Calculations on Fr4HfSe4 (I-42m) with r2SCAN+rVV10 yield a field gradient Vzz (Fr) of 12.2 ×10²¹ V/m², a field gradient's asymmetry (Fr) of 0.18, a field gradient Vzz (Hf) of -1.18 ×10²¹ V/m², a field gradient's asymmetry (Hf) of 0.00, a quadrupole coupling size (Hf) of 96.4 MHz and a highest NQR line (Hf) of 20.6 MHz.